Calculations on a neutral Se interstitial in Ga8Te3SeS4 [P1] (32-atom cell, from the pure elements) with HSE06+D3(BJ) (remark: doubtful: it includes the strain energy of another functional's geometry) yield an energy of formation of 1.24 eV. Calculations on neutral Fe on the Si site (Fe_Si) in Zr3FeAl3Si2 [P31m, No. 157] (27-atom cell, chemical potentials of the pure elements) with DFT-LDA (remark: doubtful: it includes the strain energy of another functional's geometry) yield an energy of formation of 0.90 eV. With r2SCAN+SOC, we obtain for a neutral Al vacancy (next to 10 Al, 1 Cu and 1 Mo) in MoCuAl10 [P-1] (36-atom cell, from the pure elements) (remark: doubtful: it includes the strain energy of another functional's geometry) an energy of formation of 0.43 eV. Calculations on neutral Ga on the In site (Ga_In) (site 1 of 6) in In6GaP6Sb [Cm, No. 8] (42-atom cell, chemical potentials of the pure elements) with GGA-PBEsol (remark: doubtful: it relaxed to a cell whose proportions differ from the given one's by over 8%) yield an energy of formation of -0.22 eV. With r2SCAN+D3(BJ), we obtain for a neutral C-site vacancy (V_C) (site 4 of 8) in TiSi7C8 [Cm, No. 8] (32-atom cell, chemical potentials of the pure elements) an energy of formation of 4.50 eV. With GGA-PBEsol, we obtain for a neutral Tl-site vacancy (V_Tl) (6-fold site) in Tl5Te3 [I4/mcm, No. 140] (in the thallium-rich limit, using a cell of 32 atoms) an energy of formation of 1.16 eV. With PET-OMAD-S (machine-learned potential), we obtain for neutral Ag on the Rh site (Ag_Rh) in Mg4Rh2Ag3 [P-3m1, No. 164] (36-atom cell, chemical potentials of the pure elements) an energy of formation of 0.33 eV. Calculations on a neutral native S interstitial (S_i) in NbW3S7Se [P3m1, No. 156] (36-atom cell, chemical potentials of the pure elements) with r2SCAN+D3(BJ) (remark: doubtful: the cells may differ in a second way, such as a distortion that only some of them made, so their differences needn't come from the stated change) yield an energy of formation of 1.87 eV. Calculations on a neutral Mg vacancy in MgYNi4 [F-43m] (24-atom cell, from the pure elements) with rVV10 yield an energy of formation of 1.34 eV. With GGA-PBEsol, we obtain for neutral C at an interstitial site (C_i) in V15Ru [Pm-3m, No. 221] (in the ruthenium-rich limit, using a cell of 32 atoms) an energy of formation of -0.73 eV. Calculations on a neutral Sn vacancy in TaFe2Sn [Fm-3m] (32-atom cell, from the pure elements) with r²SCAN (remark: not the ground state) yield an energy of formation of 1.91 eV. Calculations on neutral N on the C site (N_C) in cobalt carbodiimide [P6_3/mmc, No. 194] (32-atom cell, chemical potentials of the pure elements) with SevenNet-l3i5 (machine-learned potential) (remark: doubtful) yield an energy of formation of 1.26 eV. Calculations on a neutral As vacancy (site 3 of 3) in InGa6P4As3 [Cm] (42-atom cell, from the pure elements) with N12 (remark: doubtful: it includes the strain energy of another functional's geometry) yield an energy of formation of 3.48 eV. With GGA-PBEsol, we obtain for a neutral native Sc interstitial (Sc_i) in LaScC [Pmmn, No. 59] (36-atom cell, chemical potentials of the pure elements) an energy of formation of 0.74 eV. Calculations on a neutral Ag-site vacancy (V_Ag) in Sc4Au2AgGa [R-3m, No. 166] (32-atom cell, chemical potentials of the pure elements) with TM (remark: doubtful: it includes the strain energy of another functional's geometry) yield an energy of formation of 1.23 eV. Calculations on a neutral Zn-site vacancy (V_Zn) in Nb4AuZnC2 [P-6m2, No. 187] (32-atom cell, chemical potentials of the pure elements) with HSE (remark: doubtful: it includes the strain energy of another functional's geometry) yield an energy of formation of 2.69 eV. With GGA-PBEsol, we obtain for a neutral Nb-site vacancy (v_Nb) (site 2 of 2) in TaNb2VN4 [P3m1, No. 156] (32-atom cell, chemical potentials of the pure elements) an energy of formation of 3.95 eV. With GGA-PBEsol, we obtain for a neutral Po-on-Mg antisite in MgIn2Po4 [I-4] (35-atom cell, from the pure elements) (remark: doubtful) an energy of formation of 2.55 eV. Calculations on neutral La on the In site (La_In) (next to 6 In, 6 La and 2 Sr) in SrLa5In6 [Immm, No. 71] (24-atom cell, chemical potentials of the pure elements) with r2SCAN+SOC (remark: doubtful: it includes the strain energy of another functional's geometry) yield an energy of formation of 1.42 eV. Calculations on neutral In on the I site (In_I) (site 1 of 3) in TlIn4I5 [R-3m, No. 166] (30-atom cell, chemical potentials of the pure elements) with r²SCAN yield an energy of formation of 2.85 eV. With r2SCAN+SOC, we obtain for a neutral Ba-site vacancy (V_Ba) in KBaHgSb [F-43m, No. 216] (32-atom cell, chemical potentials of the pure elements) (remark: doubtful: it includes the strain energy of another functional's geometry) an energy of formation of 3.64 eV. Calculations on a neutral Cu-site vacancy (V_Cu) in YCu4Ga8 [C2/m, No. 12] (26-atom cell, chemical potentials of the pure elements) with optPBE-vdW (remark: doubtful: it includes the strain energy of another functional's geometry) yield an energy of formation of -0.13 eV. With vdW-DF, we obtain for a neutral Si-site vacancy (V_Si) (site 4 of 5) in Si5C7 [Pm, No. 6] (in the silicon-rich limit, using a cell of 24 atoms) (remark: doubtful: it includes the strain energy of another functional's geometry) an energy of formation of 2.58 eV. With HSE, we obtain for a neutral Mo-site vacancy (V_Mo) (site 4 of 4) in TiMo7 [P4/mmm, No. 123] (in the titanium-rich limit, using a cell of 32 atoms) (remark: doubtful: it includes the strain energy of another functional's geometry) an energy of formation of 3.98 eV.